electron-impact cracking of WHF<sub>4</sub> gas to WF<sub>4</sub>⁺ + H + 2e⁻ was studied in ωB97M-V//ωB97X-D3(BJ) (remark: not checked against measurements), where its 0 K thermochemical threshold energy equals 11.34 eV.